We ran r2SCAN+SOC on orthorhombic NTiZr (Pmmn, orthorhombic) and found that its calculated E_gap is 0.0 eV.

We ran optPBE-vdW on TiZrSeTe3 (P1) and found that its calculated E_gap is 0.0 eV.

When monoclinic MnPt5 (C2/m, monoclinic) is calculated with BLYP (remark: not the ground state), the calculated E_gap is 0.0 eV.

We ran DFT (LDA) on a (001)-oriented surface of orthorhombic Al2GeMn (Cmcm, orthorhombic) (3.9 Å thick film) and found that its calculated E_gap is 0.0 eV.

We ran DFT-r2SCAN on cubic Ag2InMg (Fm-3m, cubic) and found that its calculated E_gap is 0.0 eV.

We ran DFT-HSE06 on a thin (11-20)-oriented layer of AgInTi (thickness ≈ 9 Å, Au substituted for the outermost Ag) and found that its calculated E_gap is 0.0 eV.

When monoclinic Nb2ReSe8Sn (Cm, monoclinic) is calculated with DFT (LDA), the calculated E_gap is 0.0 eV.

When a (11-20)-oriented surface of hexagonal ruthenium trioxide (RuO3) (P6_322, hexagonal) (4.7 Å thick film) is calculated with DFT-HSE06 (remark: doubtful), the calculated E_gap is 0.3 eV.

When a (110)-oriented surface of tetragonal MoNTa (P4/nmm, tetragonal) (8.7 Å thick film) is calculated with DFT-PBEsol, the calculated E_gap is 0.0 eV.

We ran DFT-PBEsol on a (100)-oriented surface of tetragonal PtRh2Ru (I4/mmm, tetragonal) (9.5 Å thick film) and found that its calculated E_gap is 0.0 eV.

We ran DFT-HSE06 on monoclinic Hg3Mg2SSe4 (Cm, monoclinic) and found that its calculated E_gap is 0.8 eV.

When a (10-10)-oriented surface of trigonal Mo2Nb4W3 (P-3m1, trigonal) (15.6 Å thick film) is calculated with DFT-HSE06, the calculated E_gap is 0.0 eV.

When a (100)-oriented surface of tetragonal BaCoGe2Rh (I-4m2, tetragonal) (6.1 Å thick film) is calculated with DFT (LDA), the calculated E_gap is 0.0 eV.

When the (010) surface of HfTiSi2O8 (Immm) (9.4 Å film) is calculated with DFT-HSE06, the calculated E_gap is 2.5 eV.

When a (11-20)-oriented surface of rhombohedral C2HfTaV (R3m, rhombohedral) (6.2 Å thick film) is calculated with DFT-HSE06, the calculated E_gap is 0.0 eV.

When monoclinic AlCu2Eu (C2/m, monoclinic) is calculated with DFT-HSE06, the calculated E_gap is 0.0 eV.

We ran RS-DDH on LiCuZnHfS4 (P222) and found that its calculated E_gap is 2.6 eV.

We ran DFT-PBEsol on triclinic Ba2CaPbSSe3 (P1, triclinic) and found that its calculated E_gap is 1.8 eV.

When hexagonal CuSbSr (P6_3/mmc, hexagonal) is calculated with HSEsol, the calculated E_gap is 0.4 eV.

We ran TM on a (010)-oriented surface of monoclinic CrIrNi (P2_1/m, monoclinic) (10.4 Å thick film) and found that its calculated E_gap is 0.0 eV.

We ran DFT-HSE06 on the (110) surface of PtNi2CuAl4 (P4mm) (4.1 Å film) and found that its calculated E_gap is 0.0 eV.

We ran DFT-HSE06 on hexagonal FePTi (P-62m, hexagonal) and found that its calculated E_gap is 0.0 eV.

We ran PBEsol+SOC on tetragonal Fe2GeSi (P4/mmm, tetragonal) and found that its calculated E_gap is 0.0 eV.

We ran PBEsol+SOC on a (0001)-oriented surface of trigonal CoRu2 (P-3m1, trigonal) (12.6 Å thick film) and found that its calculated E_gap is 0.0 eV.

We ran DFT (LDA) on Mg6S5Se (C222) and found that its calculated E_gap is 2.8 eV.

We ran DFT-HSE06 on a thin (001)-oriented layer of CaIn2Ir4Sn4 (thickness: approx. 14 Å, indexing: ordered cell) and found that its calculated E_gap is 0.0 eV.

We ran DFT-HSE06 on the (111) surface of Ti6Sn2O (Fm-3m) (4.8 Å film) and found that its calculated E_gap is 0.0 eV.

When an ultrathin sheet of rhombohedral BaBi2O4 (R-3m, rhombohedral) (2 layers thick) is calculated with HISS, the calculated E_gap is 3.6 eV.

We ran DFT-PBEsol on a (001)-oriented surface of orthorhombic PbTe2 (Pnnm, orthorhombic) (11.8 Å thick film) (remark: doubtful: the gap is so narrow that the bands may be crossed or inverted) and found that its calculated E_gap is 0.1 eV.

We ran DFT-HSE06 on a (11-20)-oriented surface of rhombohedral AsHgSb (R3m, rhombohedral) (7.8 Å thick film) and found that its calculated E_gap is 1.2 eV.

We ran DFT (LDA) on tetragonal CoPt3 (P4/mmm, tetragonal) and found that its calculated E_gap is 0.0 eV.

We ran DFT (LDA) on a (110)-oriented surface of tetragonal FeTi4Zn (P4/mmm, tetragonal) (4.2 Å thick film) and found that its calculated E_gap is 0.0 eV.